Compound & Space group & Case & Method & Remark & Conduction-band effective mass [m_e] \\
\hline
CdZnSi₂As₄ & I4̄, no. 82 & - & GGA-PBEsol & - & 0.06 \\
CsRbK₂Sr₄Bi₄ & I4mm, no. 107 & - & r2SCAN meta-GGA & - & 0.19 \\
Hf3ZrS2Se6 & Pm & - & TPSS & - & 0.47 \\
AsSeCl & P3m1, no. 156 & - & DFT-LDA & - & 0.28 \\
FrLiZnPo₂ & I4̄m2, no. 119 & - & r2SCAN meta-GGA & - & 0.11 \\
BaSrS₁₂ & C2, no. 5 & - & r2SCAN meta-GGA & - & 1.21 \\
MgAlGaTe₄ & C2, no. 5 & - & r2SCAN meta-GGA & - & 0.47 \\
SnO₂ & P3̄m1, no. 164 & 2D sheet, 3-layer-thick film & DFT-LDA & - & 0.29 \\
LuOBr & R3̄m, no. 166 & 2D sheet, 2-layer-thick film & MS0 & - & 0.89 \\
RbCaBrI₂ & P2₁/m, no. 11 & - & DFT-LDA & - & 0.33 \\
Mg2Ga2S2Se3 & P-3m1 & sheet, 2 layers & r2SCAN+rVV10 & - & 0.14 \\
HgSe & Pnma, no. 62 & 2D sheet, 3-layer-thick film & HSE06+D3 & - & 0.18 \\
In2Al3GaN6 & Pm & - & GGA-PBEsol & - & 0.19 \\
InSb₅Se₄Te₅ & Cm, no. 8 & - & TASK & doubtful & 0.49 \\
Ga₅N₂P₂As & Imm2, no. 44 & - & r2SCAN meta-GGA & - & 0.11 \\
Pb₂SnS₂Se & P3̄m1, no. 164 & - & HISS & doubtful & 0.15 \\